DFT results

[r²SCAN] amorphous ternary oxide containing indium and gallium in a mole ratio of 1 to 5, Ga atom (bonded to 5 O; 3.54 Å from the defect) at an O vacancy holding one H (charge -1; as H on metal; the missing O was bonded to 3 Ga; nearest metals Ga at 1.4 Å, Ga at 1.9 Å, Ga at 2.0 Å, Ga at 3.2 Å and Ga at 3.5 Å) (remark: such values missed their lab check; a learned potential made the glass; metals trap two of the electrons, and in HSE06 such forms are almost never as stable as charge +1): ⁷¹Ga C_Q = 22.9 MHz, EFG asymmetry parameter η = 0.09
[HSE06 on r²SCAN geometries] amorphous indium gallium zinc oxide with an atomic ratio of In:Ga:Zn = 3:2:1, Ga atom (bonded to 4 O; 3.55 Å from the defect) at interstitial H (charge -1; as a hydroxyl; nearest metals In at 2.4 Å, Zn at 2.4 Å, In at 2.5 Å, Ga at 2.6 Å and In at 3.1 Å) (remark: such values missed their lab check; a learned potential made the glass; metals trap two of the electrons, and in HSE06 such forms are almost never as stable as charge +1): ⁷¹Ga C_Q = 22.3 MHz
[r²SCAN] amorphous In-Ga-Zn oxide (In:Ga:Zn = 1:3:2), Ga atom (bonded to 4 O; 3.95 Å from the defect) at interstitial H (charge -1; as a hydroxyl; nearest metals Zn at 2.6 Å, Zn at 2.7 Å, Ga at 2.7 Å, In at 2.8 Å and Ga at 2.9 Å) (remark: such values missed their lab check; a learned potential made the glass; metals trap two of the electrons, and in HSE06 such forms are almost never as stable as charge +1): ⁷¹Ga C_Q = 17.4 MHz, EFG asymmetry parameter η = 0.55
[r²SCAN] amorphous ternary oxide containing gallium and zinc in a mole ratio of 5 to 1, Ga atom (bonded to 4 O; to 5 O without the defect; 3.95 Å from the defect) at an O vacancy (charge 0; the missing O was bonded to 3 Ga and 1 Zn; nearest metals Ga at 1.4 Å, Ga at 1.8 Å, Zn at 2.6 Å, Ga at 2.8 Å and Ga at 3.5 Å) (remark: such values missed their lab check; a learned potential made the glass; includes a lasting rearrangement of the glass): ⁷¹Ga C_Q = 10.7 MHz, EFG asymmetry parameter η = 0.77
[r²SCAN] amorphous Ga2O3, Ga atom (with a share of the trapped electrons; neighbours O at 1.82, 1.90 and 2.01 Å; nearest metal Ga at 2.48 Å; 1.53 Å from the defect) at an O vacancy with one H 2.6 Å away (charge -1; as H on metal; the missing O was bonded to 4 Ga; the metals nearest to the vacant site are Ga at 1.5 Å, Ga at 1.8 Å, Ga at 2.3 Å, Ga at 2.3 Å and Ga at 3.3 Å) (remark: such values missed their lab check; a learned potential made the glass; metals trap two of the electrons): ⁷¹Ga C_Q = -31.8 MHz, EFG asymmetry parameter η = 0.39
[LAK on r²SCAN geometries] amorphous ternary oxide containing gallium and zinc in a mole ratio of 2 to 1, Ga atom (bonded to 5 O; 2.58 Å from the defect) at interstitial H (charge -1; as a hydroxyl; nearest metals Ga at 2.4 Å, Ga at 2.6 Å, Ga at 2.8 Å, Ga at 2.9 Å and Ga at 3.1 Å) (remark: such values missed their lab check; a learned potential made the glass; metals trap two of the electrons): ⁷¹Ga C_Q = -16.8 MHz
[r²SCAN] amorphous indium gallium zinc oxide with an atomic ratio of In:Ga:Zn = 2:3:1, Ga atom (bonded to 5 O; 3.26 Å from the defect) at an O vacancy with one H 5.5 Å away (charge +1; as H on metal; the missing O was bonded to 1 In and 2 Ga; the metals nearest to the vacant site are Ga at 1.8 Å, Ga at 2.1 Å, In at 2.3 Å, Ga at 2.8 Å and Ga at 3.3 Å) (remark: such values missed their lab check; a learned potential made the glass): ⁷¹Ga C_Q = 16.7 MHz, EFG asymmetry parameter η = 0.64
[HSE06 on r²SCAN geometries] amorphous In-Ga-Zn oxide (In:Ga:Zn = 2:1:3), Ga atom (bonded to 5 O; 2.65 Å from the defect) at an O vacancy holding one H (charge -1; as H on metal; the missing O was bonded to 3 In; nearest metals In at 2.1 Å, In at 2.6 Å, In at 2.6 Å, Ga at 2.6 Å and Ga at 3.1 Å) (remark: such values missed their lab check; a learned potential made the glass; the structure isn't a minimum in HSE06; it may ionize in a larger cell; metals trap two of the electrons, and in HSE06 such forms are almost never as stable as charge +1): ⁷¹Ga C_Q = 19.0 MHz
[HSE06 on r²SCAN geometries] amorphous indium gallium zinc oxide with an atomic ratio of In:Ga:Zn = 1:4:1, Ga atom (bonded to 5 O; 3.56 Å from the defect) at an O vacancy holding one H (charge +1; as H on metal; the missing O was bonded to 1 In and 2 Ga; nearest metals Ga at 2.1 Å, In at 2.5 Å, Ga at 2.6 Å, Ga at 3.2 Å and Ga at 3.4 Å) (remark: such values missed their lab check; a learned potential made the glass): ⁷¹Ga C_Q = 14.1 MHz
[LAK on r²SCAN geometries] amorphous ternary oxide containing indium and gallium in a mole ratio of 1 to 2, Ga atom (bonded to 6 O at 1.93 to 2.12 Å), sample 3, generated by quenching, no defect introduced (remark: such values missed their lab check; a learned potential made the glass): ⁷¹Ga C_Q = -13.1 MHz
[r²SCAN] amorphous Ga-Zn oxide (Ga:Zn = 1:1), Ga atom (bonded to 5 O; 3.48 Å from the defect) at interstitial H (charge -1; as H on metal; nearest metals Ga at 1.6 Å, Zn at 2.2 Å, Ga at 2.5 Å, Zn at 2.9 Å and Zn at 3.0 Å) (remark: such values missed their lab check; a learned potential made the glass; usually not the lowest form at this charge): ⁷¹Ga C_Q = -24.4 MHz, EFG asymmetry parameter η = 0.66